Computed values

compound, symmetry, system, method, remark, result
Ti5VC4, C2/m, -, r²SCAN, -, cell volume per atom 12 Å^3/atom
Ca15ZnAl24O52, "R3m, rhombohedral", -, r²SCAN, -, theoretical density 2.65 g cm⁻³; decomposition energy (negative if stable) 48 meV atom⁻¹; cohesive energy 6.14 eV per atom
Ba2MnRuO6, "R-3m, rhombohedral", -, r²SCAN, -, ΔH_f -2.3 eV per atom
Li5TaO5, "C2/m, monoclinic", -, HSE06, -, magnetic moment 0.0 Bohr magnetons per atom
Ba2Ni3N2, Aea2, (010) surface, r²SCAN, -, surface energy γ 0.6 J/m²
NaLuTe2, R-3m, -, r2SCAN+rVV10, -, theoretical density 6.26 g cm⁻³; decomposition energy (negative if stable) -108 meV atom⁻¹; cohesive energy 4.17 eV per atom
YAg2, "I4/mmm, tetragonal", -, r2SCAN+rVV10, -, modulus of elasticity in shear 34 GPa; Young's modulus of elasticity 90 GPa
Ca3Ga2Ge3, "Pnma, orthorhombic", -, r²SCAN, -, magnetic moment 0.0 Bohr magnetons per atom
La3Rh2, "R-3, rhombohedral", (10-11) surface, RPBE, -, adsorption energy of atomic hydrogen at the GGA-RPBE level -0.61 eV; ΔE_CO* (RPBE) -1.496 eV; ΔE_H* − ΔE_CO* from RPBE 0.89 eV
In7Te10, "R32, rhombohedral", -, r2SCAN+rVV10, -, magnetic moment 0.0 Bohr magnetons per atom
Zr3NiO, "Cmcm, orthorhombic", -, r²SCAN, -, bulk modulus B_0 162 GPa
Hf3Se2, "I4/mmm, tetragonal", -, rev-vdW-DF2, -, barrier height for layer gliding 10.82 meV/Å^2; sliding barrier ΔE_slide (larger value if there are two inequivalent gaps) 10.82 meV/Å^2
Sc3CrO6, "R-3, rhombohedral", "neutral O vacancy defect, μ_O at the O-rich limit", r2SCAN+U, -, formation energy E_f 6.3 eV
Zr4PtGa, P4/mcc, (210) surface, r²SCAN, perhaps lowered by a distortion, surface energy γ 1.9 J/m²
LaAsS4, P21/m, -, rev-vdW-DF2, -, ΔH_f -1.0 eV per atom
monoclinic AlNbO4, "C2/m, monoclinic", (001) surface, r²SCAN, -, ionization potential (IP) 7.2 eV